DFT results

When Li2InSn2 (I4/mmm) is calculated with r2SCAN, for the best-conducting or the mean polarisation, the lowest plasmon energy ħω_p (highest-conductivity or averaged polarization) is 12.77 eV.
When Li2BeCl4 (Pmn21) is calculated with r2SCAN, for one domain at 0 K, the magnitude of the longitudinal piezoelectric coefficient d33 along c is 10.7 pC/N.